Calculated properties

Ag3TlGa2Se6 (I-4) was studied in r²SCAN, where its Voigt–Reuss–Hill shear modulus equals 15.24 GPa, its Young's modulus (Voigt–Reuss–Hill average) equals 41.73 GPa, its single-crystal elastic constant C11 equals 67.89 GPa, its single-crystal elastic constant C12 equals 46.95 GPa and its single-crystal elastic constant C13 equals 46.68 GPa.

Within HSE, Ge3Si5C8 (P3m1) is found to have a calculated bandgap of 0.00 eV.

Within PET-OMAD-S (machine-learned potential), Mg3Zn2STe4 (R3m) is found to have a lowest optical phonon frequency at Γ (imaginary shown as negative) of 24.34 cm⁻¹.

Within BEEF-vdW, UPdGa (P-62m) (remark: doubtful: it includes the strain energy of another functional's geometry) is found to have a ΔE_f of -0.38 eV atom⁻¹.

Within DFT-LDA, Ca2SnGeO6 (I4/m) is found to have a ΔE_f of -2.60 eV atom⁻¹.

Ru4CoIr7 (C2) was studied in r²SCAN, where its calculated bandgap equals 0.00 eV.

Within r²SCAN, HfIrSi5 (P4/mmm) is found to have a V/N of 15.4 Å^3/atom.

Nb3Zn2 (I4/mmm) (cell parameters taken from Nb3Au2) was studied in GGA-PBEsol, where its DOS within ~0.2 eV of E_F equals 0.829 states/eV per atom.